Computed values

TaN(100)/1L PdSe2 junction by r2SCAN+rVV10 with HSE06 band edges (remark: the sheet didn't stay whole; this method failed a lab check: a barrier's change between two contacts, against spectra) → Ec − EF at the interface 0.866 eV, EF − Ev at the interface 1.379 eV
CdS(10-10)–AuAl2 interface by r2SCAN → γ_int 0.62 J/m^2
amorphous Zr0.7La0.3O1.13N0.48 on 4H-SiC by r2SCAN with hybrid band edges (remark: a learned potential made the glass; this method failed a lab check: barrier for electrons) → CBO (Zr0.7La0.3O1.13N0.48 relative to 4H-SiC) -0.39 eV
KLaTe2(10-14)/InP(110) junction by r2SCAN+rVV10 with HSE06 band edges → VBO (KLaTe2 relative to InP) -0.14 eV, CBO (KLaTe2 relative to InP) 0.44 eV
GaAs(110)–W2B interface by r2SCAN → γ_int 2.10 J/m^2
SnS2/HfS2 vdW heterojunction by HSE06 with r2SCAN's spin-orbit shift → computed band gap of HfS2 2.007 eV, computed band gap of SnS2 2.457 eV
CuSe2(010) on BaSe(100) by r2SCAN+rVV10 (remark: this method failed a lab check: work of separation) → work of interfacial separation 0.39 J/m^2
InAlAs2(001)–ScAs interface by r2SCAN with HSE06 band edges (remark: this method failed a lab check: a barrier's change between two contacts on one III–V crystal; this method failed a lab check: a barrier's change between two nitrides or other such compounds on Si or Ge) → Ec − EF at the interface 0.77 eV, EF − Ev at the interface 0.59 eV
GaN(0001)–PdCu3 interface by r2SCAN with HSE06 band edges (remark: this method failed its lab check) → Ec − EF at the interface 1.26 eV, EF − Ev at the interface 1.90 eV
LaSb(100) on MgCN2(01-12) by r2SCAN+rVV10 (remark: this method failed a lab check: work of separation) → work of interfacial separation 0.51 J/m^2
Ag(111) coating on Ta-ended tungsten carbide-structured TaN(10−11) by r2SCAN+rVV10 → work of separation (WoS) 2.95 J/m^2, work of adhesion Wad (at most 2γ_metal) 2.48 J/m^2, contact angle 0 deg, equilibrium interfacial distance d0 2.46 Å
Ga0.5Al0.5N/Ga0.75Al0.25N interface (substrate: AlN(0001)) by HSE06 + SOC (remark: this method failed a lab check: barrier for holes) → VBO (Ga0.5Al0.5N relative to Ga0.75Al0.25N) -0.199 eV
W(110) on Sr-ended SrHfO3(101) (orthorhombic perovskite structure) by r2SCAN+rVV10 → equilibrium interfacial distance d0 2.40 Å
MgS/Mg0.875Zn0.125S interface (substrate: ZnSe(001)) by HSE06 + SOC → CBO (Mg0.875Zn0.125S relative to MgS) -0.112 eV, VBO (MgS relative to Mg0.875Zn0.125S) -0.172 eV, computed band gap of MgS 4.539 eV, computed band gap of Mg0.875Zn0.125S 4.255 eV
Ga0.875Al0.125N/Al0.9375In0.0625N interface (substrate: GaN(0001)) by HSE06 + SOC (remark: this method failed a lab check: barrier for holes) → VBO (Ga0.875Al0.125N relative to Al0.9375In0.0625N) 0.426 eV
TiTc(111)/Ba4Sb2O(001) stack by r2SCAN+rVV10 with HSE06 band edges (remark: this method failed a lab check: a barrier's change between two metals on one substrate) → Ec − EF at the interface 0.00 eV, EF − Ev at the interface 0.96 eV